At the DFT-r2SCAN level, CuAl2 (I4/mcm) (C16 structure, in shear on (011) along [11-1], other stresses relaxed) shows a shear-induced dilatation at 1.4% shear strain of 0.0 %, a shear-induced dilatation at 3.5% shear strain of 0.1 %, a shear-induced dilatation at 5.2% shear strain of 0.1 %, a shear-induced dilatation at 6.1% shear strain of 0.2 %, a shear-induced dilatation at 7% shear strain of 0.3 % and a shear-induced dilatation at 10.5% shear strain of 0.7 %. At the DFT-r2SCAN level, In migration by the vacancy mechanism in Nb2N (P-31m) (on Nb's site, paired with a vacancy of Nb) (remark: this method missed its lab check) shows an activation energy of diffusion at a fixed vacancy concentration of 2.98 eV. At the PBEsol on r²SCAN geometries level, Be solute in Ta (Im-3m) (remark: the same calculation in r2SCAN missed its lab check) shows an equilibrium interstitial diffusion activation energy Q, measured from its lowest-energy site of 1.90 eV. At the PW6B95-D3(BJ)//ωB97X-D3(BJ) level, the vapor-phase oxidative addition (OA) step RhCl(CO)2 + HF → RhHClF(CO)2 (remark: the same calculation in ωB97M-V missed its lab check on activation energies) shows an activation enthalpy at 298 K relative to the separated reactants on the singlet surface of 60.2 kJ/mol. At the HSE06 on r²SCAN geometries level, an Rh atom dissolved interstitially in amorphous ZnSnO3 (average of the lowest-energy sites of the cells) (remark: not checked against measurements; a learned potential made the glass; charge or spin leaves the guest in some cells; an electronic state is unsure; a charge between them is left out, as it didn't stay on the guest) shows a transition level (+3/-1) above Ev of 2.40 eV. According to r²SCAN ΔSCF on r²SCAN+rVV10 geometries, an O atom (in C6H14O3V; bonded to V; accepting an H bond from O) of the adsorbed product of the step O-H* + VO(OiPr)3 → O-VO(OiPr)2* + iPrOH on hydroxylated α-Al2O3(0001), with 15.3 bridging OH per nm² (coverage 0.73 per nm²) (remark: not checked against measurements; the product may have lower forms) has an initial-state part of the O 1s shift (relative to O bonded to V in gaseous VO(OiPr)3) of -0.22 eV. According to harmonic transition-state theory on rev-vdW-DF2, SiCl2CH2CHCH2(ads) → CH2CHCH2(ads) + SiCl2(ads) on NiSi(010) (Ni–Si termination, axis order b < a < c) (remark: this method missed its lab check on barriers; the saddle has no imaginary mode on a rigid slab) has a log10(k1/s⁻¹), forward step, T = 200 °C of 1.4, a log10(k1/s⁻¹), forward step, T = 300 °C of 3.3, a log10(k1/s⁻¹), forward step, T = 400 °C of 4.7 and a 300 °C reverse rate constant per site at unit coverages, log10(k/s⁻¹) of 4.1. At the r²SCAN-D4//ωB97X-D3(BJ) level, the gas-phase dissociative electron attachment e⁻ + MnCp(CO)(PH3) → MnCp(PH3)⁻ (as loosely held pieces) + CO (remark: not checked against measurements; a ground state's spin is unsure) shows a minimum energy thermochemically required for the reaction at 0 K of 1.61 eV. According to rev-vdW-DF2, an ordered monolayer of the carboxylic acid C12H24O2 (R-COOH → RCOO* + ½ H2, R = undecyl) on (111) face of bare rhodium (Γ = 4.6 molecules nm⁻², 2/cell) has a number of gauche torsions along the tails, Ng of 0 per cell, an avg. no. of bonds to substrate of 2 per molecule and an average O–Rh bond length (molecule–surface) of 2.08 Å. At the PBE0-D3(BJ) on r²SCAN+rVV10 geometries level, the reaction Si-O + CH3OH → Si-OCH3 + H-O of one molecule with one Si-O bond in OSG network (SiCOH) of composition Si22C22O33H66 with as many CH3 groups as silicon atoms (min. found across such bonds) (remark: the same calculation in r2SCAN+rVV10 missed its lab check on reaction energies; the glass is a bond-switching model) shows a reaction energy relative to the gas-phase molecule and the pristine glass (negative = exothermic) of -0.37 eV. At the HSE06 on r²SCAN geometries level, an O atom (bonded to 1 In and 2 Ga; to 2 In and 2 Ga without the defect; 2.74 Å from the defect) at interstitial H (charge -1; as H on metal; nearest metals Ga at 1.6 Å, In at 2.1 Å, In at 2.6 Å, In at 3.2 Å and In at 3.5 Å) in amorphous indium gallium oxide with an atomic In:Ga ratio of 2:1 (remark: such values missed their lab check; a learned potential made the glass; usually not the lowest form at this charge; the sign means little, as η is near 1) shows a ¹⁷O NMR quadrupolar coupling parameter C_Q of 4.30 MHz. According to optB88-vdW//rev-vdW-DF2, the decomposition of Al(CH3)2Cl* to Al(CH3)2* + Cl* over Al/Co-terminated CoAl(110) in the presence of coadsorbed CH3 (6.6 nm⁻²) (periodic surface cell of 0.91 square nanometres) (remark: the same calculation in rev-vdW-DF2 missed its lab check on clean surfaces' barriers; the barrier may be too high, as the path starts above the reactants' lowest state; the saddle has no imaginary mode on a rigid slab; the layer rearranges into a higher form than its reference, and a lower one may exist; the clean surface's value is doubtful) has a TS energy shift, covered minus clean surface, gas-referenced of 1.75 eV. According to r²SCAN+rVV10, a free-standing (100) film of 6 cation layers cut from antipolar orthorhombic (Pbca) ZrO2 (indexed on a 10.1 × 5.3 × 5.1 Å cell, at -1.5% biaxial strain, bare) (remark: not checked against measurements; it may have no barrier to the lower form; only metastable) has a surface energy σ (mean of both faces, relative to the equally strained crystal) of 2.20 J/m^2, a total energy referenced to the zero-strain bulk monoclinic phase (space group P21/c) of 634.7 meV per cation, a relative energy (vs. this slab's lowest-energy structure found) of 112 meV per cation and a size of the vacuum-level shift from one face to the other of 0.00 eV. At the PBEsol ΔSCF on r²SCAN+rVV10 geometries level, an N atom (bonded to 2 C and Zr, and to Cu of the surface; one of 3 alike) of intact adsorbed ZrCp(NMe2)3 on clean (111) surface of copper (areal coverage of 0.67 per square nanometer) (remark: not checked against measurements) shows a core-level N 1s binding-energy shift (relative to N bonded to 2 C and Zr in gaseous ZrCp(NMe2)3, a mean over 3 such atoms, after adding the adsorbate-free surface's work function) of 0.51 eV. At the DFT-PBEsol level, Ag at an interstitial site (Ag(i)) in bixbyite Sc2O3 (most stable configuration on the diffusion path) (remark: a rival form or path lies close; not checked against measurements) shows a P_min (q = +1, EF at VBM), lowest principal value of the elastic dipole tensor Pij (P > 0 for expansion) of 13.6 eV, an intermediate principal double-force moment of the defect (elastic dipole, positive = expansive), charge +1, Fermi level at the top of the valence band of 16.9 eV and a maximum principal elastic dipole, charge +1, EF − E_VBM = 0 (positive for expansion) of 16.9 eV. According to PBEsol on rescaled r²SCAN geometries, interstitial O in Ta2C (P-3m1) (another low site, O next to 6 Ta and 2 C, 2.17 Å from the nearest ideal Ta site) (remark: not checked against measurements) has an E − E_ref (no ZPE, ref. = most stable site in r2SCAN, with O adjacent to 4 Ta) of -0.18 eV.